{"formula": "wurtzite AlN with Sc on 50% of the cation sites", "case": "(0001) film at +1% biaxial strain, one quasi-random Al24Sc24N48 cell, uniform polarization reversal through the layered hexagonal structure", "xc": "r2SCAN+rVV10", "remark": "this method missed its lab check; real films switch at far lower fields", "homogeneous-switching coercive field from the path's steepest slope, forward [MV/cm]": 6.6, "ideal coercive field from the steepest point of the switching energy profile, backward [MV/cm]": 6.2}
{"formula": "polar orthorhombic (Pca21) ZrO2 with Gd on 6.25% of the cation sites and compensating vacancies on 1.56% of the O sites", "case": "stress-free, one quasi-random Zr30Gd2O63 cell, uniform polarization reversal with the polar and spacer layers swapping roles", "xc": "r2SCAN meta-GGA", "remark": "the same calculation in r2SCAN+rVV10 missed its lab check; real films switch at far lower fields", "homogeneous-switching coercive field from the path's steepest slope, forward [MV/cm]": 5.2, "ideal coercive field from the steepest point of the switching energy profile, backward [MV/cm]": 5.1}
{"formula": "Mn-substituted polar orthorhombic Hf₀.₅Zr₀.₅O₂ with Mn on 6.25% of cation sites and 3.12% of the O sites vacant to compensate it", "case": "stress-free, single Hf₁₅Zr₁₅Mn₂O₆₂ special quasirandom structure, collective polarization reversal through the Pbcm intermediate with oxygen crossing the cation planes", "xc": "r2SCAN+rVV10", "remark": "this method missed its lab check; real films switch at far lower fields", "homogeneous-switching coercive field from the path's steepest slope, forward [MV/cm]": 16.0, "ideal coercive field from the steepest point of the switching energy profile, backward [MV/cm]": 16.1}
{"formula": "polar orthorhombic (Pca21) ZrO₂", "case": "(001) film, -3% biaxial strain, homogeneous switching via the tetragonal phase", "xc": "r2SCAN meta-GGA", "remark": "the same calculation in r2SCAN+rVV10 missed its lab check; real films switch at far lower fields", "homogeneous-switching coercive field from the path's steepest slope, forward [MV/cm]": 12.4, "ideal coercive field from the steepest point of the switching energy profile, backward [MV/cm]": 12.4}
{"formula": "wurtzite GaN with Zr on 18.8% of the cation sites and compensating vacancies on 6.25% of the cation sites", "case": "stress-free, one quasi-random Ga36Zr9N48 cell, uniform polarization reversal through the layered hexagonal structure", "xc": "r2SCAN+rVV10", "remark": "this method missed its lab check; includes an atom's hop to another site; real films switch at far lower fields", "homogeneous-switching coercive field from the path's steepest slope, forward [MV/cm]": 39.0, "ideal coercive field from the steepest point of the switching energy profile, backward [MV/cm]": 27.2}
{"formula": "wurtzite-type AlN with ytterbium substituted on 25% of the cation sites", "case": "zero stress, one Al₃₆Yb₁₂N₄₈ SQS supercell, coherent switching path through the planar layered-hexagonal structure", "xc": "DFT (PBEsol)", "remark": "the same calculation in r2SCAN+rVV10 missed its lab check; real films switch at far lower fields", "homogeneous-switching coercive field from the path's steepest slope, forward [MV/cm]": 20.4, "ideal coercive field from the steepest point of the switching energy profile, backward [MV/cm]": 18.7}
{"formula": "ZrO₂ (polar orthorhombic, No. 29) doped with Y and Ta on 6.25% and 6.25% of the cation sites respectively", "case": "biaxially strained (-2%) (001) film, single Zr₂₈Y₂Ta₂O₆₄ SQS, coherent polarization reversal, O-crossing path through Pbcm (cation planes traversed)", "xc": "r2SCAN meta-GGA", "remark": "the same calculation in r2SCAN+rVV10 missed its lab check; real films switch at far lower fields", "homogeneous-switching coercive field from the path's steepest slope, forward [MV/cm]": 14.8, "ideal coercive field from the steepest point of the switching energy profile, backward [MV/cm]": 14.8}
{"formula": "polar o-HfO₂ with 6.25% of the cations replaced by Ce", "case": "(001)-oriented film at +2% epitaxial strain, biaxial, one Hf₃₀Ce₂O₆₄ special quasirandom structure, uniform switching in which polar layers become spacers and vice versa", "xc": "DFT (PBEsol)", "remark": "the same calculation in r2SCAN+rVV10 missed its lab check; real films switch at far lower fields", "homogeneous-switching coercive field from the path's steepest slope, forward [MV/cm]": 21.7, "ideal coercive field from the steepest point of the switching energy profile, backward [MV/cm]": 22.0}
{"formula": "Pb-substituted polar orthorhombic HfO₂ with Pb on 6.25% of cation sites and 3.12% of the O sites vacant to compensate it", "case": "zero stress, single Hf₃₀Pb₂O₆₂ SQS, homogeneous polarization switching via the tetragonal phase", "xc": "DFT (PBEsol)", "remark": "the same calculation in r2SCAN+rVV10 missed its lab check; the tetragonal structure is distorted; real films switch at far lower fields", "homogeneous-switching coercive field from the path's steepest slope, forward [MV/cm]": 20.9, "ideal coercive field from the steepest point of the switching energy profile, backward [MV/cm]": 14.7}
{"formula": "w-AlN with mutually compensating cation and nitrogen vacancies (4.17% and 4.17% of the respective sublattices)", "case": "Al₄₆N₄₆ cell at zero stress, uniform ferroelectric switching through the h-BN-like structure", "xc": "DFT (PBEsol)", "remark": "the same calculation in r2SCAN+rVV10 missed its lab check; real films switch at far lower fields", "homogeneous-switching coercive field from the path's steepest slope, forward [MV/cm]": 22.1, "ideal coercive field from the steepest point of the switching energy profile, backward [MV/cm]": 22.1}
{"formula": "Ba-substituted polar orthorhombic HfO₂ with Ba on 3.12% of cation sites and 1.56% of the O sites vacant to compensate it", "case": "(111)-oriented film at +3% epitaxial strain, biaxial, one Hf₃₁BaO₆₃ special quasirandom structure, uniform switching in which polar layers become spacers and vice versa", "xc": "DFT (PBEsol)", "remark": "the same calculation in r2SCAN+rVV10 missed its lab check; real films switch at far lower fields", "homogeneous-switching coercive field from the path's steepest slope, forward [MV/cm]": 9.5, "ideal coercive field from the steepest point of the switching energy profile, backward [MV/cm]": 10.3}
{"formula": "ZrO₂ (polar orthorhombic, No. 29) doped with Gd and Nb on 3.12% and 3.12% of the cation sites respectively", "case": "zero stress, single Zr₃₀GdNbO₆₄ SQS, homogeneous polarization switching via the tetragonal phase", "xc": "DFT-LDA", "remark": "the same calculation in r2SCAN+rVV10 missed its lab check; real films switch at far lower fields", "homogeneous-switching coercive field from the path's steepest slope, forward [MV/cm]": 10.1, "ideal coercive field from the steepest point of the switching energy profile, backward [MV/cm]": 10.3}
{"formula": "La,Ga-codoped polar orthorhombic (Pca2_1) ZrO₂ with La on 3.12% and Ga on 3.12% of the cation sites and compensating vacancies on 1.56% of the O sites", "case": "zero stress, single Zr₃₀LaGaO₆₃ SQS, homogeneous polarization switching via the tetragonal phase", "xc": "DFT-LDA", "remark": "the same calculation in r2SCAN+rVV10 missed its lab check; real films switch at far lower fields", "homogeneous-switching coercive field from the path's steepest slope, forward [MV/cm]": 9.3, "ideal coercive field from the steepest point of the switching energy profile, backward [MV/cm]": 8.6}
{"formula": "wurtzite-type ZnO with magnesium substituted on 4.17% of the cation sites", "case": "zero stress, one Zn₄₆Mg₂O₄₈ SQS supercell, coherent switching path through the planar layered-hexagonal structure", "xc": "DFT (PBEsol)", "remark": "the same calculation in r2SCAN+rVV10 missed its lab check; real films switch at far lower fields", "homogeneous-switching coercive field from the path's steepest slope, forward [MV/cm]": 19.1, "ideal coercive field from the steepest point of the switching energy profile, backward [MV/cm]": 18.3}
{"formula": "polar o-phase ZrO₂ with Ce on 12.5% of cation sites, the dopants occupying neighbouring cation planes one after another, perpendicular to the Pca2_1 c axis", "case": "Zr₂₈Ce₄O₆₄ cell relaxed to zero stress, spatially uniform P reversal passing through the tetragonal configuration", "xc": "r2SCAN+rVV10", "remark": "this method missed its lab check; real films switch at far lower fields", "homogeneous-switching coercive field from the path's steepest slope, forward [MV/cm]": 5.2, "ideal coercive field from the steepest point of the switching energy profile, backward [MV/cm]": 5.3}
{"formula": "polar o-HfO₂ with 75% of the cations replaced by Zr", "case": "zero external stress, one special quasi-random Zr₂₄Hf₈O₆₄ cell, domain-wall-free switching with interchange of the spacer and polar layers", "xc": "r2SCAN+rVV10", "remark": "this method missed its lab check; another path to the same state is lower; real films switch at far lower fields", "homogeneous-switching coercive field from the path's steepest slope, forward [MV/cm]": 17.2, "ideal coercive field from the steepest point of the switching energy profile, backward [MV/cm]": 17.0}